{"formula": "corundum-type Ta2Mg4O9", "sg": "P-3c1", "case": "+3% biaxial strain in the (11-20) plane", "xc": "r2SCAN", "strain energy Es [meV atom⁻¹]": 17.02, "mean in-plane stress σ∥ (positive = tensile) [GPa]": 8.396}
{"formula": "Al2TeO6", "sg": "Cmmm", "xc": "MACE-MPA-0+D3(BJ) (machine-learned potential)", "remark": "without LO-TO splitting", "highest optical phonon frequency at Γ [1/cm]": 788}
{"formula": "SnLa3", "sg": "Pm-3m", "xc": "PBEsol", "bulk modulus [GPa]": 49}
{"formula": "LiPdSn2", "sg": "Fm-3m", "xc": "PBEsol", "density [g/cc]": 7.822, "average nearest-neighbor distance [Å]": 2.892, "lattice constant a [Å]": 6.679, "average distance from the Sn site to its 8 nearest neighbors [Å]": 2.892}
{"formula": "PbSi2C3", "sg": "Imm2", "case": "+2.4% uniaxial strain along [010]", "xc": "WC", "remark": "doubtful", "directional harmonic mean hole mass ⟨1/mh*⟩⁻¹ [m0]": 0.889}
{"formula": "InGaO3", "sg": "R3c", "case": "+3% biaxial strain in the (0001) plane", "experiment": "unstrained InGaO3 (β-Ga2O3 type, C2/m): band gap 3.3 eV (approximate)", "xc": "optB88-vdW", "calculated band-gap energy [eV]": 1.0}
{"formula": "cubic perovskite lead(II) zirconate", "experiment": "density 7.9826 g/cm³ (cubic perovskite, 520 K, X-ray density from lattice constant)", "xc": "PBE", "remark": "doubtful", "density [g/cc]": 7.893}
{"formula": "NiMo3Ti2", "sg": "Cm", "case": "at 6 GPa", "xc": "PBEsol", "electronic density of states near the Fermi level (within about 0.2 eV) [states/eV per atom]": 1.118}
{"formula": "ZnPbTe2", "sg": "P63mc", "xc": "PBE", "remark": "doubtful: it includes the strain energy of another functional's geometry", "ΔHf [eV/atom]": -0.3}
{"formula": "Sn2Cu3Ag3", "sg": "P-6m2", "xc": "MACE-MPA-0 (machine-learned potential)", "softest optical mode frequency at q = 0 (negative if unstable) [1/cm]": 49.16}
{"formula": "cubic lutetium dihydride", "xc": "rev-vdW-DF2", "electronic density of states near the Fermi level (within about 0.2 eV) [states/eV per atom]": 0.194, "avg. Fermi velocity vF [10⁵ m/s]": 7.149, "Hill-averaged shear modulus GH [GPa]": 64.25, "Young's modulus (Voigt–Reuss–Hill average) [GPa]": 158.5, "elastic constant C11 [GPa]": 159.1, "elastic constant C12 [GPa]": 68.96}
{"formula": "Ga3P2As", "sg": "P3m1", "case": "+1.5% shear strain between [11-20] and [0001]", "xc": "CHGNet 0.3.0 (machine-learned potential)", "strain energy Es [meV atom⁻¹]": 0.188, "shear stress component [GPa]": 0.176}
{"formula": "beta-MgPd3", "sg": "Pm-3m", "xc": "r2SCAN", "ΔHf [eV/atom]": -0.5}
{"formula": "LiHTa2O6", "sg": "R3", "xc": "SevenNet-l3i5 (machine-learned potential)", "V/N [Å^3/atom]": 12}
{"formula": "ordered Sn1.5Si3.5C", "sg": "P3m1", "case": "at 6 GPa", "xc": "PBE", "V/N [Å^3/atom]": 20}
{"formula": "rhombohedral perovskite potassium metaniobate", "experiment": "KNbO3 (perovskite type): density 4.62 g/cm³ (X-ray cell volume)", "xc": "PBE", "density [g/cc]": 4.459, "average nearest-neighbor distance [Å]": 2.071, "lattice constant a [Å]": 5.735, "unit-cell edge length c [Å]": 7.061, "average distance from the K site to its 6 nearest neighbors [Å]": 2.826}
{"formula": "ordered MoS0.75Te1.25", "sg": "Pm", "case": "-1.5% biaxial strain in the (001) plane", "xc": "PBE+D3(BJ)", "strain energy Es [meV atom⁻¹]": 6.298, "mean in-plane stress σ∥ (positive = tensile) [GPa]": -2.983}
{"formula": "TlCu2LaBa2O7", "sg": "Pmm2", "case": "+1% uniaxial strain along [001]", "xc": "r2SCAN", "strain energy Es [meV atom⁻¹]": 0.554, "uniaxial normal stress (compression negative) [GPa]": 1.262}
{"formula": "zinc-blende AlP", "sg": "F-43m", "case": "+3.6% uniaxial strain along [110]", "experiment": "unstrained AlP (zincblende, F-43m): zone-centre TO phonon 439.4 cm⁻¹ (single crystal)", "xc": "r2SCAN", "remark": "without LO-TO splitting", "highest optical phonon frequency at Γ [1/cm]": 438}
{"formula": "gallium monosulfide (GaS)", "case": "ultrathin sheet, +1.5% uniaxial strain in its plane, at right angles to a shortest lattice vector", "xc": "PBE", "E_vac − E_VBM [eV]": 6.2}
{"formula": "CsCl-type nickel monoaluminide", "xc": "RPBE", "electronic density of states near the Fermi level (within about 0.2 eV) [states/eV per atom]": 0.420, "avg. Fermi velocity vF [10⁵ m/s]": 7.194}
{"formula": "MnCdSSe", "sg": "Cm", "xc": "WC", "magnetic moment [μB/atom]": 0.0}
{"formula": "ordered Si0.5Sn0.5", "sg": "Cm", "case": "+2% biaxial strain in the (001) plane", "xc": "MACE-MPA-0+D3(BJ) (machine-learned potential)", "strain energy Es [meV atom⁻¹]": 5.442, "mean in-plane stress σ∥ (positive = tensile) [GPa]": 1.613}
{"formula": "W2NbCN2", "sg": "P-6m2", "case": "+1.2% uniaxial strain along [0001]", "xc": "LDA", "electronic density of states near the Fermi level (within about 0.2 eV) [states/eV per atom]": 0.297, "strain energy Es [meV atom⁻¹]": 3.384, "uniaxial normal stress (compression negative) [GPa]": 9.027}